Computed values

crystal  symmetry  case  method  remark  result
copper aluminum oxide CuAl<sub>5</sub>O<sub>8</sub>  F-43m  -  DFT-PBEsol  -  mean atomic volume 9.2 A^3/atom
AuCuI<sub>4</sub>RbTl  C2  -  r2SCAN+D3(BJ)  -  theoretical E<sub>gap</sub> 2.49 eV
GeS2  I-42d  +3% biaxial strain in the (001) plane  DFT (LDA)  doubtful: it relaxed to a cell whose proportions differ from the given one's by over 8%  strain energy 0.994 meV/atom; mean in-plane stress σ<sub>∥</sub> (positive = tensile) 0.314 GPa
LiBeP  F-43m  -  DFT-PBEsol  -  heat of formation -0.51 eV atom⁻¹